Formula  System  Functional  Remark  Breaking Nb-C bond distance at the TS [Å]  Rigid-slab imaginary frequency at the first-order saddle point, given as a positive number [cm^-1]  Bader charge on the adsorbate in the transition state (net) [e]  ΔZPE‡ (forward) [eV]
bond scission in Nb(CH3)3Cl2* giving Nb(CH3)2Cl2* and CH3* on the Si-terminated (10-12) facet of NbSi2 bearing 13.7 Si adatoms per nm²  surface cell area 1.53 nm²  rev-vdW-DF2  the layer has a lower arrangement that the search missed; the barrier may be too high, as the path starts above the reactants' lowest state  2.36  67  -0.42  0.03